Calculated properties

LaGdI₆ [R3] was studied in r2SCAN meta-GGA, where its density equals 4.48 g/cm³, its energy above competing phases equals 16 meV/atom and its cohesive energy equals 3.62 eV/atom.
Within DFT (PBE), YHTe [P-6m2] is found to have a density of 6.15 g/cm³, an energy above competing phases of -89 meV/atom and a cohesive energy of 4.12 eV/atom.
CrWCl₆F [P4₂/mmc] was studied in r²SCAN+U, where its density equals 3.53 g/cm³ and its energy above competing phases equals 97 meV/atom.
Within r2SCAN meta-GGA, Ti₆Ni₇Al₈Si₈ [Fm-3m] is found to have a density of 4.95 g/cm³, an energy above competing phases of 57 meV/atom, a cohesive energy of 5.01 eV/atom and a states at Fermi level of 0.49 per eV per atom.
Within r2SCAN meta-GGA, V₂B₂C [R-3m] is found to have a density of 5.44 g/cm³, an energy above competing phases of 101 meV/atom, a cohesive energy of 6.50 eV/atom and a states at Fermi level of 0.57 per eV per atom.
CsErCdTe₃ [Cmcm] was studied in r2SCAN meta-GGA, where its density equals 5.81 g/cm³ and its energy above competing phases equals -16 meV/atom. When it is measured, the density is 6.016 g/cm³ (orthorhombic, calculated from X-ray cell).
Within r2SCAN meta-GGA, DyPtSi [Pnma] is found to have a density of 11.54 g/cm³, an energy above competing phases of 10 meV/atom and a states at Fermi level of 0.39 per eV per atom.
Within r²SCAN+U, BaCoGeO4 [Cc] is found to have a density of 4.97 g/cm³ and an energy above competing phases of 25 meV/atom.
KAuBr₂ [Pnma] was studied in r²SCAN+rVV10, where its density equals 5.41 g/cm³, its energy above competing phases equals 60 meV/atom and its cohesive energy equals 2.95 eV/atom.
Ti₅Rh [C2/m] was studied in DFT (PBE), where its density equals 5.80 g/cm³, its energy above competing phases equals 15 meV/atom, its cohesive energy equals 5.65 eV/atom and its states at Fermi level equals 1.36 per eV per atom.
Within r2SCAN meta-GGA, Cs₂AgTeCl [P6₃/mmc] is found to have a density of 4.49 g/cm³, an energy above competing phases of 3 meV/atom and a cohesive energy of 2.93 eV/atom.
Na₂LiAs [P6₃/mmc] was studied in r2SCAN meta-GGA, where its density equals 2.47 g/cm³, its energy above competing phases equals -4 meV/atom and its cohesive energy equals 2.30 eV/atom.
Rb₂LuIO₆ [Fm-3m] was studied in r2SCAN meta-GGA, where its density equals 6.73 g/cm³, its energy above competing phases equals -27 meV/atom and its cohesive energy equals 4.21 eV/atom.
BaSrZr2O6 [Pmc21] was studied in r2SCAN meta-GGA, where its density equals 5.80 g/cm³, its energy above competing phases equals 11 meV/atom and its cohesive energy equals 6.81 eV/atom.
orthorhombic BaF2 [Pnma] was studied in DFT (PBE), where its density equals 5.23 g/cm³, its energy above competing phases equals 41 meV/atom and its cohesive energy equals 5.25 eV/atom. Experimentally, it has a density of 5.409 g/cm³ (orthorhombic). Experimentally, BaF2 (Fm-3m) has a cohesive energy of 5.297 eV per atom.
LiIn₂SbTe₂ [I-4m2] was studied in r2SCAN meta-GGA, where its density equals 5.01 g/cm³, its energy above competing phases equals 9 meV/atom and its cohesive energy equals 2.84 eV/atom.
Cd₃MnSe₄ [Pmn2₁] was studied in r2SCAN meta-GGA, where its density equals 5.26 g/cm³, its energy above competing phases equals 5 meV/atom and its cohesive energy equals 2.87 eV/atom.
Ni4Ta2O9 [Pbcn] was studied in r²SCAN+U, where its density equals 7.71 g/cm³ and its energy above competing phases equals 13 meV/atom.
TlCuF₆ [R-3] was studied in r2SCAN meta-GGA, where its density equals 6.15 g/cm³ and its cohesive energy equals 3.22 eV/atom.
Within r2SCAN meta-GGA, NaCu4Te3 [R3m] is found to have a density of 6.21 g/cm³, an energy above competing phases of 47 meV/atom, a cohesive energy of 3.17 eV/atom and a states at Fermi level of 0.41 per eV per atom.
orthorhombic perovskite ScCrO₃ was studied in r2SCAN meta-GGA, where its density equals 4.85 g/cm³, its energy above competing phases equals 18 meV/atom and its cohesive energy equals 6.34 eV/atom.
Cs₂K₂Ni₃F₁₀ [I4/mmm] was studied in r²SCAN+U, where its density equals 4.64 g/cm³ and its energy above competing phases equals 43 meV/atom.
EuZn₂Al₂ [I4/mmm] was studied in r2SCAN meta-GGA, where its density equals 5.76 g/cm³, its energy above competing phases equals -72 meV/atom, its cohesive energy equals 2.86 eV/atom and its states at Fermi level equals 0.48 per eV per atom.
Within r²SCAN+rVV10, Cr2I3Cl3 [P1] is found to have a density of 4.24 g/cm³, an energy above competing phases of 34 meV/atom and a cohesive energy of 3.06 eV/atom.